At the level of a mean-field microkinetic model on optB88-vdW//rev-vdW-DF2 (worse than guessing on published processes), the Cu(P(CH₃)₃)(acac) + H₂O thermal ALD process for Cu on Cu(111) (doses: 10 Pa for 2 s then 100 Pa for 10 s, with 5 s purges, acac: acetylacetonate) (remark: this model missed its lab check; the model has no sink for the precursor's carbon, so any that stays limits growth; saturation is unsure, as dense layers rebuild the surface; unlimited, CVD-like growth from an endless supply of gas, with solid CuO favoured) shows a net Cu deposition per ALD cycle at 100 °C of 57000 atoms/nm².